Computed values

1. β-Si₃N₄(101̄0) slab, initially unpassivated, carrying adsorbed hydrogen at an areal density of 9.1 atoms/nm², 1.32 nm^2 surface supercell: r2SCAN+rVV10 (remark: a rebuilt layer, which a real surface needn't reach) valence band edge of the top half of the slab, referenced to the vacuum level -5.45 eV, E_LUMO − E_vac for the upper half of the slab -0.76 eV
2. initially bare amorphous Al2O3, after replacing 0.9 O per nm² by 2 Br each, 1.11 nm² cell: HSE06//r2SCAN+rVV10 (remark: a rebuilt layer, which a real surface needn't reach; one patch of a glass that a learned potential made) valence band edge of the top half of the slab, referenced to the vacuum level -7.93 eV, E_LUMO − E_vac for the upper half of the slab -3.23 eV